First-principles data

rev-vdW-DF2 run on Ru(CH2CHCHCH2)(PhEt) adsorbed on Ru(0001) precovered with 7.5 NH per nm², 1.59 nm² cell, PhEt: ethylbenzene (remark: this method missed its lab check on clean surfaces; an adsorbate's ring lies on the surface, and has nearly left its metal; the layer has a lower arrangement that the search missed) finished: adsorption energy E_ads (negative = bound) = -1.59 eV
r²SCAN+rVV10 run on LaF3 surface with (0001) orientation, ligand transfer F* + B(OCH3)3 → OCH3* + BF(OCH3)2, which hands OCH3 to a top La atom (originally bonded to 9 F), 1.33 nm² slab cell (remark: not checked against measurements; other bonds change too) finished: reaction energy from the separated reactants to the separated products = 0.42 eV, energy to desorb the gaseous product = 1.18 eV
DFT-HSE06 run on rhombohedral BaTiO3 (space group R3m), Li on Ba's site (remark: a further charge may be stable; not checked against measurements) finished: most positive stable charge state = 3 e, lowest stable charge state = -1 e
rev-vdW-DF2 run on splitting of chemisorbed CH3C(CH2)NCHCHN into adsorbed CH2C(CH2)NCHCHN and a hydrogen adatom on Al-terminated NiAl(100) (remark: this method missed its lab check) finished: activation barrier relative to the adsorbed reactant = 1.08 eV
PBEsol ΔSCF on r²SCAN geometries run on amorphous SiO2 between TaN(001) electrodes with 4.0 more O per nm², Si atom (bonded to 3 O at 1.63 to 1.65 Å and 1 N at 1.69 Å; bonded to the added N; 2.9 Å into the amorphous SiO2 from the electrode's outer plane) at interstitial N (2.0 Å into the amorphous SiO2 from the electrode's outer plane) in a stack (remark: atoms' shifts narrowly missed their lab check; one small model of the interface; atoms move off their sites; the frozen core made Si's shifts 12% too large in test molecules) finished: defect-induced shift in the Si 2p binding energy of the same atom = -0.88 eV, initial-state Si 2p binding energy shift relative to the same atom in the defect-free structure = -0.50 eV, final-state contribution to the Si 2p core-level shift relative to the same atom without the defect = -0.38 eV
DFT-r2SCAN run on 4H-SiC (space group P63mc), Sc on Si's site next to Si on C's site, 4H polytype, charge +1, on the Si site with 4 C at 1.88 to 1.89 Å and the C site with 4 Si at 1.88 to 1.90 Å (remark: such values missed their lab check) finished: initial-state ΔEB(C 1s) w.r.t. perfect crystal (one atom at r = 3.2 Å from defect center, higher-valued of 2 site types at this r) = 0.65 eV, initial-state ΔEB(C 1s) w.r.t. perfect crystal (avg. of 2 atoms at r = 3.4 Å from defect center, lower-valued of 2 site types at this r) = 0.51 eV, initial-state ΔEB(C 1s) w.r.t. perfect crystal (one atom at r = 3.4 Å from defect center, higher-valued of 2 site types at this r) = 0.98 eV
PBE0-D3(BJ)/SMD//B3LYP-D4 run on aqueous cleavage of the Si-Si bond of SiF-Si across the dimer of a nine-atom cage cut from Si(100) and capped with H (a cluster model of silicon) by water, extra explicit H2O: 3, medium: pure water, mechanism: associative (remark: this method missed its lab check) finished: overall free-energy barrier ΔG‡ (25 °C, largest climb from the reactants or any earlier minimum) = 72.0 kJ/mol, log10 of the reaction rate per bond in 1/s from the Eyring equation for pure water at 25 °C = 0.2
HSE06 ΔSCF on r²SCAN+rVV10 geometries run on Si(111)-2×2 with adatoms plus rest atoms, clean, C atom (in C2H6Al; bonded to 3 H and Al; one of 2 alike) of reacted AlMe3 (split into C2H6Al (on Si) and CH3 (on Si)), adsorbed at an areal density of 0.65/nm² (remark: not checked against measurements; the real surface's full reconstruction is left out; other products may be lower) finished: C 1s binding energy shift relative to C bonded to 3 H and Al in gas-phase trimethylaluminum = -1.96 eV